DFT results

## HfNb3O6 [R-3]
HSE06 results
calculated least direct gap: 2.27 eV
calculated band gap with spin-orbit coupling: 2.03 eV
density: 6.63 g/cm³
energy above competing phases: -40 meV/atom

## DyNiB4 [Pbam, no. 55]
r2SCAN results
volume: 10 Å³ per atom

## Ta2H3 [Fdd2, no. 43]
r2SCAN results
density: 14.04 g/cm³
energy above competing phases: 91 meV/atom
cohesive energy: 4.64 eV/atom
states at Fermi level: 0.32 per eV per atom

## zirconium selenite [P2_1/c, no. 14]
HSE06 results
calculated least direct gap: 5.22 eV
calculated band gap with spin-orbit coupling: 5.22 eV

## VBO4 [I-4, no. 82], element: V
harmonic phonons in HSE06 (as a correction to r²SCAN's) results
lowest optical phonon at Γ (negative if imaginary) by HSE06: 94 cm⁻¹
highest phonon at Γ without the LO shift by HSE06: 1123 cm⁻¹
lowest phonon among the waves that double the cell (negative if imaginary) by HSE06: -10 cm⁻¹
top of the phonon spectrum by HSE06: 1179 cm⁻¹

## Zn3GaO4 [I-42m, no. 121]
r2SCAN results
formation energy: -1.6 eV per atom

## dicalcium cuprate [Immm, no. 71]
r²SCAN+U results
remark: without scattering by spins
lattice thermal conductivity along a at 300 K by the Boltzmann equation in r2SCAN+U: 8.74 W/(m K)
lattice thermal conductivity along b at 300 K by the Boltzmann equation in r2SCAN+U: 11.34 W/(m K)
lattice thermal conductivity along c at 300 K by the Boltzmann equation in r2SCAN+U: 9.04 W/(m K)
lattice thermal conductivity in its best direction at 300 K by the Boltzmann equation in r2SCAN+U: 11.34 W/(m K)
mean lattice thermal conductivity with one isotope of each element at 300 K by the Boltzmann equation in r2SCAN+U: 9.83 W/(m K)

## Ta4Ir4Sn3Sb [P-43m, no. 215]
r2SCAN results
formation energy: -0.5 eV per atom

## LuZnF5 [C2/c]
PBE0 results
static dielectric constant: 8

## TiRu2O6 [P21/c]
r2SCAN results
bulk modulus: 253 GPa

## Sc4AsSe3 [P6_3/mmc, no. 194]
r2SCAN results
magnetic moment: 0.0 μB per atom

## Zn4SbPI2 [I-42m, no. 121], temperature: 900, bands: hse06, carriers: electrons, doping: 19
strained cells' stresses (r²SCAN+rVV10) results
longitudinal modulus, as AMSET was given it: 72 GPa

## Ba2VWO6 [Fm-3m, no. 225], temperature: 300
Boltzmann equation in r²SCAN+U results
remark: without scattering by spins
mean lattice thermal conductivity in r2SCAN+U at 300 K: 9.00 W/(m K)
lattice thermal conductivity in its worst direction at 300 K by the Boltzmann equation in r2SCAN+U: 9.02 W/(m K)
ratio of the best direction's lattice thermal conductivity to the worst's at 300 K by the Boltzmann equation in r2SCAN+U: 1.00

## MgBe4S5 [P2_1, no. 4]
r²SCAN+rVV10 results
formation energy: -1.3 eV per atom

## tetragonal tungsten disilicide [I4/mmm, no. 139]
Boltzmann transport at a constant relaxation time (r²SCAN's bands fitted to HSE06's, with spin-orbit coupling) results
complexity factor with 10²⁰ holes per cm³ at 600 K: 1.0

## Cu(CO2)(BF4) [C2, no. 5]
BSE on r²SCAN results
linear dichroism of the O K edge: 8.89 Mb
depth of the O K edge's first peak under the conduction band by the Bethe-Salpeter equation: 5.0 eV

## MnBe2 [P6_3/mmc, no. 194]
r2SCAN results
magnetic moment: 0.0 μB per atom

## TaNbO5 [Cc, no. 9]
r²SCANh results
calculated band gap: 4.2 eV

## Al2Si5C5N2 [R3m, no. 160]
HSE06 results
calculated band gap: 1.5 eV

## Bi3As5O12 [P1]
r²SCAN+D4 results
volume: 15 Å³ per atom

## PtCr2Se6 [P-31m]
r²SCAN+rVV10 results
density: 6.89 g/cm³
energy above competing phases: 48 meV/atom
cohesive energy: 3.86 eV/atom
states at Fermi level: 0.43 per eV per atom

## CaCoGe [P4/nmm]
r2SCAN results
largest atomic moment: 1.29 μB
magnetisation: 0.00 T
size of the spin polarisation at Fermi level: 0.00 %
lead of parallel spins over the best other order: -53 meV per magnetic atom

## NbMoN [I4_1md, no. 109]
r2SCAN results
magnetic moment: 0.0 μB per atom

## Rb2AgGaAs2 [Ibam, no. 72]
r²SCAN+rVV10 results
shear modulus: 13 GPa
Young's modulus: 35 GPa